amorphous SiO2 between TiN(001) electrodes with 1.7 more O per nm², O atom (bonded to 1 Si at 1.62 Å and 1 La at 2.20 Å with an angle of 149°; bonded to the added La; 3.7 Å into the amorphous SiO2 from the electrode's outer plane) at La on Si's site (2.9 Å into the amorphous SiO2 from the electrode's outer plane) in a stack by r2SCAN ΔSCF (remark: atoms' shifts narrowly missed their lab check; one small model of the interface; atoms move off their sites; the oxide's binding energies are probably too high) → core-level O 1s binding energy (from the Fermi level, calibrated to one measured line) 530.61 eV
Al2 As1 Sb1 in P-4m2, no. 115, phosphorus at an interstitial site, ordered alloy by hybrid DFT (HSE06) → distance from the P atom to its nearest neighbour, Al (charge +1) 2.26 Å, distance from the P atom to its nearest neighbour, As (charge 0) 2.21 Å, distance from the P atom to its nearest neighbour, Al (charge -1) 2.29 Å
a single Ta adatom on Zn(0001) by transition-state theory on r2SCAN+rVV10 (remark: this method missed its lab check on barriers) → rate per path of hopping in the easiest direction (25 °C) 0.00048 s⁻¹, rate per path of hopping in the easiest direction (100 °C) 0.78 s⁻¹, rate per path of hopping in the easiest direction (250 °C) 3500 s⁻¹, rate per path of hopping in the easiest direction (400 °C) 380000 s⁻¹
clean Ir(111) surface, band of the bend of CH bonded to two C and Co (the 2nd highest in wavenumber of 6 such; one mode per cell) at the reacting site after the step CoCp(CO)2 → Co(C5H5)(CO)* + CO*, simulation cell of 1.0 nm² by rev-vdW-DF2 (remark: such values missed their lab check in r2SCAN+rVV10; the product may have lower forms) → harmonic wavenumber 1237 cm-1
bare anatase TiO₂(001) surface, etch step CH2F2(g) → CH2 (on 2 O) + 2 F (each on 1 Ti), with the surface's Ti-O and Ti-O parted (CH2F2 breaking its C-F bond), cell area 1.28 nm² by r2SCAN+rVV10 (remark: not checked against measurements; the surface is metastable, as it has a lower form) → adsorption energy before reaction (negative if bound) -0.73 eV, reaction energy (from the separated reactants to the product) -4.45 eV
3C-SiC in F-43m, no. 216, nitrogen at an interstitial site, defect charge +1, spin moment 2 μB, concentration 1·10²⁰ cm⁻³, neglecting scattering by free electrons and holes by r2SCAN + T-matrix and Boltzmann transport (remark: this method missed its lab check on dopants that give free carriers; the defect's scattering is probably a little low; leaves out scattering by the defect's spin or reorientation; may not be converged in the phonon mesh) → lattice thermal conductivity at 300 K (free paths limited by boundaries to 20 nm) 31.0 W/(m K), lattice thermal conductivity at 300 K (free paths limited by boundaries to 100 nm) 70.2 W/(m K), lattice thermal conductivity at 300 K (free paths limited by boundaries to 1000 nm) 129 W/(m K)
wurtzite AlN in P6₃mc, no. 186, hafnium-on-aluminum substitution neighboring a calcium-on-aluminum substitution, charge -1, spin 1/2, about C1 symmetry, nucleus: Al with 4 N at 1.81 to 1.90 Å, 3.29 Å from the atom with the most spin by PBEsol on HSE06 geometries → quadrupole coupling eQVzz/h of ²⁷Al -3.68 MHz, net spin on the atom (in its Voronoi cell) 0.009 electrons
amorphous multicomponent oxide with In, Ga and Zn cations in a mole ratio of 3:2:1, In atom (bonded to 5 O; to 6 O without the defect; 2.30 Å from the defect) at interstitial H (charge -1; as a hydroxyl; nearest metals Ga at 2.3 Å, In at 2.3 Å, In at 2.6 Å, In at 2.9 Å and Ga at 2.9 Å) by DFT (r2SCAN) (remark: such values missed their lab check, which had only other elements; a learned potential made the glass; it may ionize in a larger cell; metals trap two of the electrons, and in HSE06 such forms are almost never as stable as charge +1) → quadrupole coupling C_Q of ¹¹⁵In -213 MHz, field-gradient asymmetry η 0.27